r2SCAN run on GaGe₂ (I4₁/amd), (105) surface finished: specific surface energy = 0.7 J/m2
PBEsol run on BiFS (P4/nmm), (201) surface finished: specific surface energy = 0.5 J/m2
r2SCAN run on BaO₆Sb₂Zr (P-3m1), (10-10) surface finished: specific surface energy = 0.3 J/m2
r2SCAN run on CdAlSiAs3 (P31), (2-1-14) surface finished: specific surface energy = 0.7 J/m2